DFT results

Crystal; Space group; Case; Functional; Remark; Defect formation energy [eV]
Ca2Ag5Zn5; Pmmm, #47; neutral calcium-site vacancy (VCa) (next to 10 Ag and 8 Zn), 24-atom supercell, referenced to the pure elements; PET-OMat-S (machine-learned potential); -; 2.43
La8GeSe4S3; R-3m; neutral La vacancy (next to 3 S and 3 Se), 32-atom cell, from the pure elements; vdW-DF3-opt2; doubtful: it includes the strain energy of another functional's geometry; 2.55
Ga3NP2; Imm2, #44; neutral gallium-site vacancy (VGa) (next to 1 N), 30-atom supercell, referenced to the pure elements; HSE06; doubtful: it includes the strain energy of another functional's geometry; 4.66
Ac2SiBr2; -; neutral bromine-site vacancy (VBr) in a sheet, 35-atom supercell, referenced to the pure elements; HSE06; doubtful: it includes the strain energy of another functional's geometry; 3.66
Nb6WPt; I4/mmm, #139; neutral niobium-on-platinum antisite defect (NbPt), 32-atom supercell, referenced to the pure elements; PBEsol; -; 0.63
Mg4YPt2; P4_2/mnm, #136; neutral interstitial boron atom (B_i), 28-atom supercell, referenced to the pure elements; r2SCAN; -; 0.96
V2Co2Au; P4/mbm; neutral Au vacancy, 30-atom cell, from the pure elements; PBEsol; -; 2.27
Sc2PBi; R3m, #160; neutral phosphorus-on-bismuth antisite defect (PBi), 28-atom supercell, referenced to the pure elements; PET-OMat-S (machine-learned potential); -; -0.22
PbSnSeTe; Pmm2, #25; neutral selenium-site vacancy (VSe) (next to 4 Pb and 2 Sn), 32-atom supercell, referenced to the pure elements; r2SCAN; -; 2.33
RbLiZnSe2; I-4m2, #119; neutral zinc-site vacancy (VZn), 25-atom supercell, referenced to the pure elements; PBEsol+D3(BJ); doubtful: it includes the strain energy of another functional's geometry; 3.32
MgY4Rh5; P4/mmm; neutral Rh vacancy (site 1 of 3), 40-atom cell, from the pure elements; r2SCAN; -; 1.82
La2YLuO6; P2_1/c, #14; neutral yttrium-site vacancy (VY), 40-atom supercell, referenced to the pure elements; r2SCAN+D3(BJ)-ATM; -; 14.00
Li2Cu2TiS4; I-42m; neutral Cu vacancy, 36-atom cell, from the pure elements; PBEsol; -; 1.40
Ti5P3; P6_3/mcm, #193; neutral native phosphorus interstitial (P_i), 32-atom supercell, P-rich conditions; TM; doubtful: it includes the strain energy of another functional's geometry; -1.71
LaScNi4; F-43m, #216; neutral scandium-on-lanthanum antisite defect (ScLa), 24-atom supercell, referenced to the pure elements; PET-OMat-S (machine-learned potential); -; -0.83
UPdIn; P31m; neutral U vacancy, 27-atom cell, from the pure elements; PBEsol; -; 0.95